Calculated properties

According to MACE-MPA-0 (machine-learned potential), Mn2OsAl3 [P4/mmm] has a K0 of 121 GPa. According to LAK, Nb3Pt4 [I4/mmm] (remark: doubtful: it includes the strain energy of another functional's geometry) has a formation enthalpy of -0.66 eV/atom. At the vdW-DF-cx level, RbKO [F-43m] shows a formation enthalpy of -1.28 eV/atom. According to r²SCAN+D3(BJ)-ATM, alpha-Zn3V2O8 has a mean atomic volume of 11.0 Å^3/atom. According to GGA-PBEsol, V2Fe [P-3m1] has a mean atomic volume of 11.7 Å^3/atom. At the r²SCAN+rVV10 level, Hf2SSe2Te [P3m1] shows a density of states within about 0.2 eV of the Fermi energy of 0.179 states/eV per atom. At the GGA-PBEsol level, Sn2CN4 [Aea2] (+1.2% uniaxial strain along [001]) shows a static dielectric constant of 11.4. According to PET-OMat-S (machine-learned potential), La2PdCu3 [Pmm2] (remark: without LO-TO splitting) has a highest Γ-point phonon frequency of 199 cm⁻¹. At the vdW-DF3-opt1 level, Ge3Bi2SeTe5 [R3m] shows a formation enthalpy of -0.14 eV/atom. At the r²SCAN level, Ge2SiC [P-4m2] (at 6 GPa) shows a volume change of -4.617 %. At the HSE level, Cs3F2Br [P-3m1] (-4.5% biaxial strain in the (10-10) plane, other dimensions held) shows a theoretical band gap Eg of 5.74 eV. At the PET-OMAD-S (machine-learned potential) level, FeB-type HfSi (at 7.5 GPa) (remark: without LO-TO splitting) shows a highest Γ-point phonon frequency of 435 cm⁻¹.